First-principles data

zinc-blende GaN [F-43m], Br substituting for N, 1 in 16 / WC (remark: doubtful: it includes the strain energy of another functional's geometry) / ΔE_sub 4.44 eV
TiPo [P63/mmc], (10-10) surface, 12.9 Å film / PBEsol / DOS near EF (about ±0.2 eV) 0.948 states/eV per atom
TaMoSi [P-62m], (10-10) surface, 17.9 Å film / HSE06 / DOS near EF (about ±0.2 eV) 0.342 states/eV per atom
SrZn2F6 (11-20) [#162], slab thickness = 5.3 Å / HSE06 / valence band maximum below the vacuum level 9.54 eV
Ba2Mg5Ag5 [#47] / PBEsol / calculated band-gap energy 0.00 eV
CaCo5Zn7 [#5], neutral antisite Zn on the Co sublattice (next to 4 Co and 6 Zn), 26-atom supercell, referenced to the pure elements / HSE06 (remark: doubtful: it includes the strain energy of another functional's geometry) / ΔEf 0.15 eV
HfTiMoSi6 [#3], Ta incorporated on the Ti sublattice, 1 of 4 replaced / HSE06 / DOS near EF (about ±0.4 eV) 0.218 states/eV per atom
ScZrN2 [#123] / PBEsol / DOS near EF (about ±0.4 eV) 0.221 states/eV per atom
NbIr [P4/mmm], As substituting for Ir, 1 in 16 / HSE06 / DOS near EF (about ±0.4 eV) 0.575 states/eV per atom
Co2Al5 [#194] / AM05 (remark: doubtful: it includes the strain energy of another functional's geometry) / formation energy from the elements -0.47 eV per atom [measured: formation enthalpy -70 kcal/mol, or -0.434 eV/atom (298 K)]
H2MnAsO5 [#15] / HSE06 (remark: not the ground state) / calculated maximum gap around the Fermi energy 3.345 eV / calculated E_gap (HOMO-LUMO) 3.345 eV / largest local magnetic moment (spin contribution) 3.487 Bohr magnetons
Ti5WRu6 [#71] / HSE06 / formation energy from the elements -0.79 eV per atom
Cs2K2OsO4 [C2/m], Sb substituting for Os, 1 in 4 / r2SCAN / net spin magnetic moment per cell 7 Bohr magnetons / largest local magnetic moment (spin contribution) 0.959 Bohr magnetons
MgVO3 (010) [#63], slab thickness = 15.2 Å / r2SCAN / largest local magnetic moment (spin contribution) 0.801 Bohr magnetons
MnFe3 (0001) [#194], slab thickness = 7.8 Å / HSE06 / magnetic moment per atom 3.30 μ_B/atom
Ca3Y3AgS8 [#166], neutral native Ag interstitial, 30-atom simulation cell / r2SCAN / displacement d_max of the most displaced host atom 0.311 angstrom